Simulation summary

- hydroxylated (-111) face of monoclinic-phase HfO2 bearing 2.3 terminal and 2.3 bridging OH groups per square nanometer, Mo atom (in MoO2; bonded to 2 O, and to 3 O of the surface) of the adsorbed product of the step O-H* + O-MoO2Cl* → (O)2MoO2* + HCl (earlier: MoO2Cl2 binds at O-H and loses Cl as HCl), coverage 0.76 per nm²: PBEsol ΔSCF on r²SCAN+rVV10 geometries (remark: not checked against measurements; the product may have lower forms; less sure for a transition metal in a compound) core-level Mo 3d5/2 binding-energy shift (relative to Mo bonded to 2 O and 2 Cl in gaseous MoO2Cl2) -2.61 eV
- adsorbate-free Co(0001), Mo atom (bonded to O and 4 Cl, and to 2 Co of the surface) of intact adsorbed MoOCl4, coverage 1.19 per nm²: PBEsol ΔSCF on r²SCAN+rVV10 geometries (remark: not checked against measurements; at best metastable, as a reacted form is lower; about the mean of a spin-split line; less sure for a transition metal in a compound) core-level Mo 3d5/2 binding-energy shift (relative to Mo bonded to O and 4 Cl in gaseous MoOCl4, after adding the adsorbate-free surface's work function) -5.82 eV